AuCu3 (Pmm2) by DFT-PBEsol (remark: doubtful) → mean magnitude of the group velocity on the Fermi surface 8.586 10⁵ m/s
Co1 Ge1 Zr1 (Pnma), +2% [010] uniaxial strain by DFT-HSE06 → calculated band gap 0.00 eV
Na4LiI5 (R-3m) by DFT-PBEsol → me* 0.26 m0
TcCl6 (P-31m) by DFT (LDA) (remark: doubtful: the smearing may have much effect on the result) → net magnetic moment μ 0.00 μB per atom
1T-NbSe2 (P-3m1) by optB88-vdW → DOS near EF (about ±0.2 eV) 0.640 states/eV per atom, mean magnitude of the group velocity on the Fermi surface 4.307 10⁵ m/s
O7 S1 Sn4 (R3) by SG4 → median photon energy of the optical transitions 5.302 eV
Al2 Ba1 O6 Zr1 (P4/mmm), pressure: 20 GPa by DFT-r2SCAN → volume 9.7 Å³ per atom
Te4 V5 (I4/m), +2.25% [001]/[110] shear strain by GAM → net magnetic moment μ 0.05 μB per atom
As1 Ge1 Ni1 Zr1 (P4/nmm), pressure: 4 GPa by DFT-r2SCAN → calculated band gap 0.00 eV
C6 Hf1 Si2 Ta3 (P3m1) by PET-OMAD-S (machine-learned potential) → elastic constant C44 50.26 GPa, isotropic Poisson ratio (VRH) 0.335, isotropic aggregate VP 5.740 km s⁻¹, isotropic aggregate VS 2.857 km s⁻¹, ΘD (elastic) 405.3 K
manganese(II) molybdate (P4/nbm), at the lattice parameters of CaMoO4 by PBEsol+DMFT → largest screened d-shell local moment in the paramagnetic phase 4.895 μ_B, max. instantaneous d moment 4.906 μ_B
Ag1 Al1 Mg2 Te4 (I-42m), -1.5% isotropic strain within the (100) plane by r2SCAN+rVV10 → calculated band gap 2.31 eV
Ag1 Au5 Hg1 Pd2 (P-1), ordered, space group P-1, 0% unlike pairs by PET-MAD-S 1.6 (machine-learned potential) → formation energy -0.06 eV/atom
chalcopyrite magnesium silicon nitride (I-42d), +2.4% isotropic strain within the (001) plane by DFT-PBEsol → lattice parameter a 4.719 Å, c-axis lattice parameter 7.677 Å, density ρ 3.123 g/cm³, avg. NN distance rNN 1.849 Å, shortest center-to-vertex distance in the Si coordination polyhedron 1.758 Å, longest Si bond length in the first coordination shell 1.758 Å; vs experiment: unstrained MgSiN2 (Pna21): density 3140 kg/m³ (ceramic, 300 K)
S2 Se1 Zn3 (R3m) by DFT-HSE06 → calculated smallest valence-to-conduction band gap at the same k-point 2.757 eV, directionally averaged hole effective mass (harmonic mean) 0.401 m0
Au2SnBi (P-6m2), P-6m2 order with 50% unlike pairs by DFT-r2SCAN → volume 24.5 Å³ per atom
Bi2 O4 Sr1 (C2/m), pressure: 1 GPa by HSE06+D3(BJ) → calculated smallest valence-to-conduction band gap at the same k-point 3.751 eV
Sb2SO5 (Cm), at 5 GPa by CAM-B3LYP → calculated smallest valence-to-conduction band gap at the same k-point 7.124 eV
Sn4SSe6Te (P3m1) by OFR2 → DOS near EF (about ±0.4 eV) 0.147 states/eV per atom
Pb2Sn6Se7S (Cm) by DFT-HSE06 → calculated band gap 0.97 eV
InGa2AuP4 (P-42m) by HLE17 → DOS near EF (about ±0.2 eV) 0.464 states/eV per atom
Ca2CuInO3S (P4/nmm) by DFT-HSE06 → calculated band gap 1.97 eV
Cl6 In1 Na3 (R3), pressure: 2 GPa by DFT-HSE06 → volume 23.7 Å³ per atom
Ga1 Pt6 Ta1 (Amm2) by OFR2 (remark: doubtful: it includes the strain energy of another functional's geometry) → formation energy -0.60 eV/atom